First-principles data

MgZr2CF4 (R-3m)
functional: r2SCAN+rVV10
smallest principal plasma frequency ħω_p: 0.01 eV
total solar absorptance of a smooth, flat surface: 45 %
plasmonic quality factor −ε1/ε2 at 1550 nm: 2.48
reflectivity at 1550 nm: 67 %
reflectance difference between polarizations at 1550 nm: 71 points

orthorhombic Ge1 Sr3 Tl2 (Cmcm), wavelength: 633, thickness: 10
functional: DFT (PBE)
smallest principal plasma frequency ħω_p: 1.18 eV
reflectivity at 633 nm: 53 %
plasmonic quality factor −ε1/ε2 at 633 nm: 0.14
CIELAB lightness: 79
a*: -1
CIELAB b*: 1

Li2NiGe3 (P63/mmc), wavelength: 155, thickness: 10
functional: DFT (r2SCAN)
smallest principal plasma frequency ħω_p: 3.84 eV
second-highest principal plasma energy divided by the highest: 1
reflectivity at 155 nm: 54 %
plasmonic quality factor −ε1/ε2 at 155 nm: 0.94
CIELAB lightness: 84
a*: 0.00

SrAgBr (P4/nmm)
functional: DFT (r2SCAN)
smallest principal plasma frequency ħω_p: 0.35 eV
total solar absorptance of a smooth, flat surface: 46 %
plasmonic quality factor −ε1/ε2 at 633 nm: 0.00
reflectivity at 633 nm: 49 %
T_vis (daylight, 10 nm thick film): 71 %

tetragonal Be1 Cu2 Zn1 (P4/mmm), wavelength: 800, thickness: 10
functional: DFT (PBE)
smallest principal plasma frequency ħω_p: 7.71 eV
reflectivity at 800 nm: 92 %
plasmonic quality factor −ε1/ε2 at 800 nm: 3.51
CIELAB lightness: 89
a*: 8
CIELAB b*: 35

tetragonal Ca1 Cu1 Sb2 (P4/nmm), wavelength: 633, thickness: 10
functional: DFT (PBEsol)
smallest principal plasma frequency ħω_p: 3.04 eV
energy width ΔE of the transparent range above the lowest plasmon resonance: 0.00 eV
reflectivity at 633 nm: 58 %
plasmonic quality factor −ε1/ε2 at 633 nm: 0.83
CIELAB lightness: 68
a*: 24

orthorhombic Ca2 Pd1 (Pnma), wavelength: 300, thickness: 10
functional: DFT (r2SCAN)
smallest principal plasma frequency ħω_p: 2.83 eV
second-highest principal plasma energy divided by the highest: 0.97
reflectivity at 300 nm: 31 %
plasmonic quality factor −ε1/ε2 at 300 nm: 0.13
CIELAB lightness: 82
a*: -2

Ba2BrF2 (P4/nmm)
functional: DFT (r2SCAN)
smallest principal plasma frequency ħω_p: 0.09 eV
total solar absorptance of a smooth, flat surface: 87 %
plasmonic quality factor −ε1/ε2 at 1550 nm: 0.00
reflectivity at 1550 nm: 47 %
reflectance difference between polarizations at 1550 nm: 51 points

tetragonal Al3 Ga1 Ni3 Si2 (I-4m2)
functional: DFT (r2SCAN)
smallest principal plasma frequency ħω_p: 6.47 eV
total solar absorptance of a smooth, flat surface: 31 %
plasmonic quality factor −ε1/ε2 at 633 nm: 1.35
reflectivity at 633 nm: 62 %
T_vis (daylight, 10 nm thick film): 59 %

rhombohedral Ba1 Cu2 In1 (R-3m), wavelength: 555, thickness: 10
functional: DFT (PBEsol)
smallest principal plasma frequency ħω_p: 2.65 eV
second-highest principal plasma energy divided by the highest: 1
reflectivity at 555 nm: 54 %
plasmonic quality factor −ε1/ε2 at 555 nm: 0.66
CIELAB lightness: 79
a*: 1

hexagonal K1 Mo3 S3 (P6_3/m), wavelength: 633, thickness: 10
functional: r2SCAN+rVV10
smallest principal plasma frequency ħω_p: 0.03 eV
second-highest principal plasma energy divided by the highest: 0.01
energy width ΔE of the transparent range above the lowest plasmon resonance: 1.19 eV
reflectivity at 633 nm: 34 %
plasmonic quality factor −ε1/ε2 at 633 nm: 0.00
CIELAB lightness: 67

hexagonal Al1 C6 Si1 Sr2 (P-6m2), wavelength: 532, thickness: 10
functional: DFT (PBEsol)
smallest principal plasma frequency ħω_p: 1.95 eV
reflectivity at 532 nm: 30 %
plasmonic quality factor −ε1/ε2 at 532 nm: 0.00
CIELAB lightness: 64
a*: 8
CIELAB b*: -13

LiInI (Cmcm)
functional: r2SCAN+rVV10
smallest principal plasma frequency ħω_p: 0.06 eV
total solar absorptance of a smooth, flat surface: 40 %
plasmonic quality factor −ε1/ε2 at 633 nm: 0.00
reflectivity at 633 nm: 46 %
reflectance difference between polarizations at 633 nm: 28 points
T_vis (daylight, 10 nm thick film): 65 %

trigonal Cu1 Ru2 Sc1 Zr2 (P-3m1), wavelength: 633, thickness: 10
functional: DFT (PBE)
smallest principal plasma frequency ħω_p: 3.99 eV
reflectivity at 633 nm: 54 %
plasmonic quality factor −ε1/ε2 at 633 nm: 0.00
CIELAB lightness: 76
a*: 4
CIELAB b*: 0.00

In3TaSe2 (P-6m2), wavelength: 633, thickness: 10
functional: DFT (PBEsol)
smallest principal plasma frequency ħω_p: 1.19 eV
reflectivity at 633 nm: 68 %
plasmonic quality factor −ε1/ε2 at 633 nm: 0.26
CIELAB lightness: 85
a*: -2
CIELAB b*: 9

tetragonal Ba1 Bi2 Sb1 (P4/mmm), wavelength: 532, thickness: 10
functional: DFT (PBEsol)
smallest principal plasma frequency ħω_p: 6.20 eV
reflectivity at 532 nm: 68 %
plasmonic quality factor −ε1/ε2 at 532 nm: 0.94
CIELAB lightness: 87
a*: 2
CIELAB b*: 6

hexagonal F1 Ir1 Li2 (P6_3/mmc)
functional: DFT (r2SCAN)
smallest principal plasma frequency ħω_p: 0.13 eV
total solar absorptance of a smooth, flat surface: 50 %
plasmonic quality factor −ε1/ε2 at 633 nm: 0.00
reflectivity at 633 nm: 35 %
reflectance difference between polarizations at 633 nm: 24 points

AcTe2 (P4/nmm)
functional: r2SCAN+rVV10
smallest principal plasma frequency ħω_p: 0.18 eV
total solar absorptance of a smooth, flat surface: 54 %
plasmonic quality factor −ε1/ε2 at 555 nm: 0.00
reflectivity at 555 nm: 23 %
T_vis (daylight, 10 nm thick film): 79 %
reflectance difference between polarizations at 555 nm: 8 points

tetragonal Cs1 P2 Rh2 (I4/mmm), wavelength: 633, thickness: 10
functional: r2SCAN+rVV10
smallest principal plasma frequency ħω_p: 1.24 eV
reflectivity at 633 nm: 30 %
plasmonic quality factor −ε1/ε2 at 633 nm: 0.00
CIELAB lightness: 65
a*: -2
CIELAB b*: -9

cubic SrNbO3
functional: DFT (r2SCAN)
smallest principal plasma frequency ħω_p: 4.81 eV
total solar absorptance of a smooth, flat surface: 34 %
T_vis (daylight, 200 nm thick film): 29 %

LuTe (P-6m2)
functional: r2SCAN+rVV10
smallest principal plasma frequency ħω_p: 2.82 eV
total solar absorptance of a smooth, flat surface: 65 %
plasmonic quality factor −ε1/ε2 at 532 nm: 0.00
reflectivity at 532 nm: 35 %
T_vis (daylight, 10 nm thick film): 42 %

trigonal Cs1 Pd2 Rh1 Sb2 (P-3m1), wavelength: 633, thickness: 10
functional: DFT (PBEsol)
smallest principal plasma frequency ħω_p: 0.50 eV
second-highest principal plasma energy divided by the highest: 1
reflectivity at 633 nm: 51 %
plasmonic quality factor −ε1/ε2 at 633 nm: 0.17
CIELAB lightness: 70
a*: 9

tetragonal Ba1 Ca1 Ni4 P4 (P4/mmm), wavelength: 800, thickness: 10
functional: DFT (PBEsol)
smallest principal plasma frequency ħω_p: 2.56 eV
second-highest principal plasma energy divided by the highest: 1
reflectivity at 800 nm: 59 %
plasmonic quality factor −ε1/ε2 at 800 nm: 0.89
CIELAB lightness: 71
a*: -11

tetragonal Cd2 K1 Pd2 (I4/mmm), wavelength: 633, thickness: 10
functional: DFT (r2SCAN)
smallest principal plasma frequency ħω_p: 4.74 eV
reflectivity at 633 nm: 60 %
plasmonic quality factor −ε1/ε2 at 633 nm: 0.63
CIELAB lightness: 80
a*: -2
CIELAB b*: 10

hexagonal Li2 P1 Pt1 (P6_3/mmc), wavelength: 633, thickness: 10
functional: DFT (r2SCAN)
smallest principal plasma frequency ħω_p: 1.56 eV
reflectivity at 633 nm: 56 %
plasmonic quality factor −ε1/ε2 at 633 nm: 0.69
CIELAB lightness: 75
a*: 5
CIELAB b*: 6

CaNi2As2 (I4/mmm)
functional: DFT (r2SCAN)
smallest principal plasma frequency ħω_p: 4.35 eV
total solar absorptance of a smooth, flat surface: 46 %
plasmonic quality factor −ε1/ε2 at 633 nm: 0.00
reflectivity at 633 nm: 49 %
light transmittance τv for a 10-nm-thick layer: 33 %

KTl2 (Fd-3m)
functional: DFT (r2SCAN)
smallest principal plasma frequency ħω_p: 5.63 eV
total solar absorptance of a smooth, flat surface: 15 %
plasmonic quality factor −ε1/ε2 at 800 nm: 2.57
reflectivity at 800 nm: 87 %
T_vis (daylight, 10 nm thick film): 55 %
reflectance difference between polarizations at 800 nm: 0 points

tetragonal Ca2 Hg2 Sr1 (I4/mmm), wavelength: 532, thickness: 10
functional: DFT (PBEsol)
smallest principal plasma frequency ħω_p: 3.49 eV
reflectivity at 532 nm: 62 %
plasmonic quality factor −ε1/ε2 at 532 nm: 0.92
CIELAB lightness: 83
a*: 1
CIELAB b*: 0.00

YCI (C2/m), wavelength: 633, thickness: 10
functional: DFT (PBEsol)
smallest principal plasma frequency ħω_p: 0.50 eV
energy width ΔE of the transparent range above the lowest plasmon resonance: 0.42 eV
reflectivity at 633 nm: 28 %
plasmonic quality factor −ε1/ε2 at 633 nm: 0.00
CIELAB lightness: 52
a*: 11

tetragonal Bi1 Ca1 I1 (P4/nmm)
functional: r2SCAN+rVV10
smallest principal plasma frequency ħω_p: 0.46 eV
total solar absorptance of a smooth, flat surface: 43 %
plasmonic quality factor −ε1/ε2 at 633 nm: 0.21
reflectivity at 633 nm: 65 %

CsCl-type PdAl
functional: DFT (r2SCAN)
smallest principal plasma frequency ħω_p: 8.29 eV
total solar absorptance of a smooth, flat surface: 24 %
plasmonic quality factor −ε1/ε2 at 633 nm: 6.05
reflectivity at 633 nm: 90 %
T_vis (daylight, 10 nm thick film): 77 %

orthorhombic Po6 Rb2 Tl1 (Immm)
functional: r2SCAN+rVV10
smallest principal plasma frequency ħω_p: 0.56 eV
total solar absorptance of a smooth, flat surface: 33 %
plasmonic quality factor −ε1/ε2 at 633 nm: 5.16
reflectivity at 633 nm: 70 %
T_vis (daylight, 10 nm thick film): 80 %
reflectance difference between polarizations at 633 nm: 74 points